Task: estimate the optB88-vdW//rev-vdW-DF2 result for cleavage of Al(C₂H₅)Cl₂* into Al(C₂H₅)Cl* + Cl* on a D0₂₃ ZrAl₃(110) slab terminated by Al (remark: this method puts whole depositions too far uphill).
Answer: reaction energy (each species adsorbed separately) 0.04 eV

Q: What does r2SCAN on r2SCAN+rVV10 geometries give for the reaction Si-H + H2 → Si-H + H2 of one molecule with one Si-H bond in silicon-rich hydrogenated amorphous silicon nitride (SiN:H) with 13% H (modelled as Si52N56H16) (at one 1.49 Å bond picked for a low transition state, with the attacked Si bonded to 1 H, 2 N and 1 Si, and the leaving H to 1 Si) (remark: not checked against measurements; the glass is a bond-switching model)?
A: The energy of the molecule beside the bond before it reacts (relative to the free gas and the empty glass) is 0.00 eV.

Q: What does r2SCAN give for the (C_O–Si_Ga) defect complex in β-Ga₂O₃ (charge -1, at a 4-fold site of O and a 4-fold site of Ga, Cs symmetry, local vibrational mode: the highest of 2, shared by the defect's C and Si) (remark: its lab check passed, but had no case like this)?
A: The isotope shift of the harmonic wavenumber (³⁰Si in place of ²⁸Si at the defect's Si) is -5.3 cm-1 and the isotope shift of the harmonic wavenumber (¹³C in place of ¹²C at the defect's C) is -31.1 cm-1.

Q: What does r2SCAN+rVV10 give for Hf on N's site in free-standing monolayer h-BN (remark: the conduction band edge is a weakly bound state; such values missed their lab check)?
A: The transition level below conduction band (+2/+1) is 6.76 eV.